Calculated properties

compound  case  method  remark  result
wurtzite Al0.75Sc0.25N with charge-compensating vacancies on 4.17% of cation sites and 4.17% of N sites  stress-free, one quasi-random Al34Sc12N46 cell, single domain  r²SCAN+rVV10  -  clamped-ion piezoelectric constant e33 -0.34 C/m²; internal-relaxation part of the piezoelectric stress coefficient e33 3.16 C/m²; clamped-ion elastic modulus C33 349 GPa
polar orthorhombic Hf0.5Zr0.5O2 whose cation sites are 12.5% La and 6.25% Si, with 3.12% of the O sites vacant to compensate  stress-free, one quasi-random Hf13Zr13La4Si2O62 cell, single domain, axis 1 the long one and 3 along the polarization as counted from fluorite  r²SCAN+rVV10  functionals disagree widely  clamped-ion piezoelectric constant e33 0.45 C/m²; internal-relaxation part of the piezoelectric stress coefficient e33 -0.35 C/m²
polar Pca2₁ phase of Hf0.5Zr0.5O2 with 6.25 cat.% Gd and compensating vacancies on 1.56% of O sites  (001) film at 0% biaxial strain, one quasi-random Hf15Zr15Gd2O63 cell, single domain, axis 1 the long one and 3 along the polarization as counted from fluorite  r²SCAN+rVV10  -  clamped-ion piezoelectric constant e33 0.60 C/m²; internal-relaxation part of the piezoelectric stress coefficient e33 -2.11 C/m²; clamped-ion elastic modulus C33 428 GPa
polar Pca2₁ phase of Hf0.5Zr0.5O2 with 12.5 cat.% Gd and compensating vacancies on 3.12% of O sites  (001) film at -2% biaxial strain, one quasi-random Hf14Zr14Gd4O62 cell, single domain, axis 1 the long one and 3 along the polarization as counted from fluorite  r²SCAN+rVV10  -  clamped-ion piezoelectric constant e33 0.54 C/m²; internal-relaxation part of the piezoelectric stress coefficient e33 -0.99 C/m²; clamped-ion elastic modulus C33 443 GPa
Li-B co-doped wurtzite ZnO with 4.17% Li and 4.17% B on the cation sites  stress-free, one quasi-random Zn44Li2B2O48 cell, single domain  r²SCAN+rVV10  -  clamped-ion piezoelectric constant e33 -0.66 C/m²; internal-relaxation part of the piezoelectric stress coefficient e33 1.94 C/m²; clamped-ion elastic modulus C33 323 GPa
polar orthorhombic (Pca21) ZrO2  (111) film at 0% biaxial strain, single domain, axis 1 the long one and 3 along the polarization as counted from fluorite  r²SCAN+rVV10  -  clamped-ion piezoelectric constant e33 0.66 C/m²; internal-relaxation part of the piezoelectric stress coefficient e33 -2.33 C/m²; clamped-ion elastic modulus C33 423 GPa
polar Pca2₁ phase of Hf0.5Zr0.5O2 with 3.12 cat.% Ba and compensating vacancies on 1.56% of O sites  (111) film at -2% biaxial strain, one quasi-random Zr16Hf15BaO63 cell, single domain, axis 1 the long one and 3 along the polarization as counted from fluorite  r²SCAN+rVV10  -  clamped-ion piezoelectric constant e33 0.59 C/m²; internal-relaxation part of the piezoelectric stress coefficient e33 -2.72 C/m²; clamped-ion elastic modulus C33 444 GPa
polar orthorhombic (Pca21) Hf0.5Zr0.5O2 with Mg on 3.12% of the cation sites and compensating vacancies on 1.56% of the O sites  (001) film at +1% biaxial strain, one quasi-random Zr16Hf15MgO63 cell, single domain, axis 1 the long one and 3 along the polarization as counted from fluorite  r²SCAN+rVV10  -  clamped-ion piezoelectric constant e33 0.58 C/m²; internal-relaxation part of the piezoelectric stress coefficient e33 -2.24 C/m²; clamped-ion elastic modulus C33 424 GPa
polar Pca2₁ phase of Hf0.5Zr0.5O2 with 6.25 cat.% Lu and compensating vacancies on 1.56% of O sites  (001) film at +2% biaxial strain, one quasi-random Hf15Zr15Lu2O63 cell, single domain, axis 1 the long one and 3 along the polarization as counted from fluorite  r²SCAN+rVV10  -  clamped-ion piezoelectric constant e33 0.55 C/m²; internal-relaxation part of the piezoelectric stress coefficient e33 -2.47 C/m²; clamped-ion elastic modulus C33 412 GPa
polar Pca2₁ phase of Hf0.5Zr0.5O2 with 6.25 cat.% Ga and compensating vacancies on 1.56% of O sites  (001) film at +1% biaxial strain, one quasi-random Hf15Zr15Ga2O63 cell, single domain, axis 1 the long one and 3 along the polarization as counted from fluorite  r²SCAN+rVV10  -  clamped-ion piezoelectric constant e33 0.55 C/m²; internal-relaxation part of the piezoelectric stress coefficient e33 -2.09 C/m²; clamped-ion elastic modulus C33 431 GPa
polar orthorhombic (Pca21) HfO2 with Er on 6.25% of the cation sites and compensating vacancies on 1.56% of the O sites  (111) film at +2% biaxial strain, one quasi-random Hf30Er2O63 cell, single domain, axis 1 the long one and 3 along the polarization as counted from fluorite  r²SCAN+rVV10  -  clamped-ion piezoelectric constant e33 0.56 C/m²; internal-relaxation part of the piezoelectric stress coefficient e33 -1.90 C/m²; clamped-ion elastic modulus C33 427 GPa
wurtzite Al0.75Sc0.25N with In on 2.08% of the cation sites  stress-free, one quasi-random Al35Sc12InN48 cell, single domain  r²SCAN+rVV10  -  clamped-ion piezoelectric constant e33 -0.51 C/m²; internal-relaxation part of the piezoelectric stress coefficient e33 2.68 C/m²; clamped-ion elastic modulus C33 388 GPa
polar orthorhombic (Pca21) ZrO2 with N on 3.12% of the anion sites and F on 3.12% of the anion sites  stress-free, Zr32O60N2F2 cell, single domain, axis 1 the long one and 3 along the polarization as counted from fluorite  r²SCAN+rVV10  -  clamped-ion piezoelectric constant e33 0.62 C/m²; internal-relaxation part of the piezoelectric stress coefficient e33 -1.96 C/m²; clamped-ion elastic modulus C33 423 GPa
polar orthorhombic (Pca21) ZrO2 with Si on 6.25% of the cation sites  (111) film at -2% biaxial strain, one quasi-random Zr30Si2O64 cell, single domain, axis 1 the long one and 3 along the polarization as counted from fluorite  r²SCAN+rVV10  the polar phase is strongly distorted  clamped-ion piezoelectric constant e33 0.53 C/m²; internal-relaxation part of the piezoelectric stress coefficient e33 -3.03 C/m²; clamped-ion elastic modulus C33 473 GPa
polar orthorhombic ZrO2 whose cation sites are 6.25% Ga and 6.25% Sc, with 3.12% of the O sites vacant to compensate  stress-free, one quasi-random Zr28Ga2Sc2O62 cell, single domain, axis 1 the long one and 3 along the polarization as counted from fluorite  r²SCAN+rVV10  the polar phase is strongly distorted; functionals disagree widely  clamped-ion piezoelectric constant e33 0.46 C/m²; internal-relaxation part of the piezoelectric stress coefficient e33 -2.50 C/m²
magnesium-doped wurtzite ZnO (33.3% of cation sites)  (0001) film at 0% biaxial strain, one quasi-random Zn32Mg16O48 cell, single domain  r²SCAN+rVV10  -  clamped-ion piezoelectric constant e33 -0.49 C/m²; internal-relaxation part of the piezoelectric stress coefficient e33 1.93 C/m²; clamped-ion elastic modulus C33 294 GPa